Compound; Case; Functional; Remark; O 1s BE shift (initial state only) vs. mean O BE of the defect-free film [eV]; Initial-state O 1s core-level binding energy shift relative to the same atom in the defect-free structure [eV]
In-Ga-Zn oxide (amorphous, 3:1:2 metal atomic ratio); "O atom (bonded to 1 Ga and 3 Zn; 3.36 Å from the defect) at an O vacancy holding one H (charge +1; as H on metal; the missing O was bonded to 3 In; nearest metals In at 2.1 Å, In at 2.2 Å, In at 2.6 Å, Zn at 3.3 Å and Zn at 3.5 Å)"; r2SCAN; "not checked against measurements; a learned potential made the glass; without the cell's charged background, about 0.2 eV higher per unit of positive charge; with the core hole its sign may differ"; -0.36; -0.09